Computed values

zirconium diboride (11-20) on BaCu2O2(001), coincidence cell 2 was studied in r2SCAN+rVV10 (remark: this method failed a lab check: work of separation), where its work of separation equals 2.91 J/m².
scandium arsenide (100) on gallium phosphide (100) was studied in r2SCAN+rVV10 (remark: this method failed a lab check: work of separation), where its work of separation equals 1.40 J/m².